{"compound": "Ru4Co", "system": "(0001) film, about 11 Å thick ({111} on the underlying cubic axes), with Ir for the outermost Ru", "method": "PBEsol+DMFT", "long-time d-shell moment in the paramagnet (maximum over sites) [μ_B]": 0.527, "largest instantaneous d-shell magnetic moment [μ_B]": 1.589, "quasiparticle mass enhancement factor m*/mb": 1.382}
{"compound": "CsKUBr6", "space_group": "F-43m", "method": "DFT-r2SCAN", "magnetic moment per atom [μB per atom]": 0.22}
{"compound": "ZrSnS4", "space_group": "Cm", "system": "freestanding sheet, 4 layers thick", "method": "rVV10", "remark": "doubtful: the gap is so narrow that the bands may be crossed or inverted", "calculated E_gap [eV]": 0.07}
{"compound": "ScSbSeTe2", "space_group": "C2/m", "system": "freestanding sheet, 1 ML", "method": "DFT (LDA)", "ionization energy [eV]": 5.25}
{"compound": "CaNi2Pd2Ga6", "space_group": "Amm2", "method": "DFT-r2SCAN", "density ρ [g/cm³]": 7.558, "mean distance to the closest neighbouring atom [Å]": 2.525, "lattice parameter a [Å]": 3.906, "cell parameter along the b axis [Å]": 7.140, "lattice parameter c [Å]": 12.43, "mean separation ⟨d⟩ between palladium and its 8 closest neighbors [Å]": 2.629}
{"compound": "La2Pt3InGa4", "space_group": "C222", "system": "substitutional tin impurity at the gallium site (Sn_{Ga}) (site 1 of 3), 1 of 12 replaced", "method": "DFT-r2SCAN", "density of states within about 0.4 eV of the Fermi energy [states/eV per atom]": 0.495}
{"compound": "Ni2SnSb", "space_group": "P-6m2", "method": "DFT-HSE06", "remark": "doubtful: it includes the strain energy of another functional's geometry", "heat of formation [eV per atom]": -0.33}
{"compound": "Sc2Pt9Ni", "space_group": "P4/mmm", "system": "Ag substituting for Pt (site 1 of 4), 1 in 18", "method": "DFT-r2SCAN", "remark": "doubtful", "net spin magnetisation per cell [μ_B]": 3.699, "maximum site-projected spin moment [μ_B]": 1.174}